Calculated properties

Ni-Au-Al compound Ni₂AuAl (P4/mmm, No. 123) | DFT (PBEsol) | average volume per atom: 12.6 Å^3/atom